{"compound": "MoCl4* + Si* → MoCl3* + SiCl* on Si-terminated tetragonal MoSi2(112) with a Si precoverage of 16.9 per nm²", "system": "cell cross-section 1.24 nm^2", "method": "rev-vdW-DF2", "remark": "the layer has a lower arrangement that the search missed; the surface itself rearranges; the layer rearranges into a lower form than its reference", "d(Mo–Cl) at the transition state for the bond being cleaved [Å]": 2.60, "TS Cl···Si distance (bond formation) [Å]": 2.75, "ν‡ (magnitude of the imaginary frequency, fixed slab) [cm^-1]": 85, "q_Bader(ads) at the TS [e]": -0.86, "zero-point energy correction to the forward activation energy [eV]": -0.02}